We ran SG4 on ZrTiTa$_{2}$Si$_{8}$ (C2) and found that its density of states within about 0.4 eV of the Fermi energy is 0.422 states/eV per atom.

We ran HSE12s on the neutral Zn vacancy in SrMg$_{2}$Zn$_{2}$In$_{2}$ (R$\bar{3}$m) (periodic cell with 49 atoms) and found that its density of states within about 0.4 eV of the Fermi energy is 0.284 states/eV per atom.

We ran DFT (PBEsol) on ZrGaAl2 (I4/mmm) and found that its density of states within about 0.4 eV of the Fermi energy is 0.332 states/eV per atom.

We ran r2SCAN+rVV10 on a neutral Cu-on-Al antisite (8-fold site) in ScTiCu4Al2 (P4/mmm) (32-atom cell) and found that its density of states within about 0.4 eV of the Fermi energy is 0.347 states/eV per atom.

When Ni4AuS8 (F-43m) is calculated with HSE06 hybrid DFT, the density of states within about 0.4 eV of the Fermi energy is 0.391 states/eV per atom.

We ran BEEF-vdW on La$_{4}$AgAl (P4/mmm) and found that its density of states within about 0.4 eV of the Fermi energy is 1.285 states/eV per atom.

When Rh replacing Mo in MoP$_{2}$ (molybdenum diphosphide) (Cmc2$_{1}$) (site fraction 1/12) is calculated with HISS, the density of states within about 0.4 eV of the Fermi energy is 0.077 states/eV per atom.

When Zr replacing Ti (site 2 of 4) in Ti$_{7}$C$_{3}$N$_{4}$ (R$\bar{3}$m) (4.76% Zr-doped) is calculated with HSE06 hybrid DFT, the density of states within about 0.4 eV of the Fermi energy is 0.249 states/eV per atom.

When Ag replacing Pt in BaPtSnGe$_{2}$ (I4mm) (site fraction 1/5) is calculated with r2SCAN+SOC, the density of states within about 0.4 eV of the Fermi energy is 0.337 states/eV per atom.

We ran DFT (PBEsol) on Zn replacing Au in BaAu (Pnma) (site fraction 1/16) and found that its density of states within about 0.4 eV of the Fermi energy is 0.658 states/eV per atom.

When SnSi$_{3}$ (Pm) is calculated with TASK, the density of states within about 0.4 eV of the Fermi energy is 0.071 states/eV per atom.

We ran DFT (PBEsol) on Al replacing Si in Nb$_{4}$ZnSi (P4/mcc) (site fraction 1/4) and found that its density of states within about 0.4 eV of the Fermi energy is 0.721 states/eV per atom.

We ran SOGGA on Y replacing Ti in 1T-titanium(IV) selenide (P$\bar{3}$m1) (site fraction 1/9) and found that its density of states within about 0.4 eV of the Fermi energy is 0.294 states/eV per atom.

When Li$_{2}$OsCl$_{6}$ (R$\bar{3}$) is calculated with rVV10, the density of states within about 0.4 eV of the Fermi energy is 0.436 states/eV per atom, the spin polarization near E$_{F}$ is -90.42 % and the maximum site-projected spin moment is 1.270 μ_B.

We ran MGGAC on monoclinic Pt$_{3}$Si and found that its density of states within about 0.4 eV of the Fermi energy is 0.287 states/eV per atom.

We ran r2SCAN+rVV10+SOC on the neutral Au vacancy (site 2 of 3) in NiAu$_{5}$Cu$_{6}$ (Cmmm) (periodic cell with 36 atoms) and found that its density of states within about 0.4 eV of the Fermi energy is 0.360 states/eV per atom.